{"compound": "Ag2SrTe2", "space_group": "P-3m1", "system": "(11-20) surface, 6.9 Å thick film", "method": "HSE", "calculated E_g^dir [eV]": 1.962}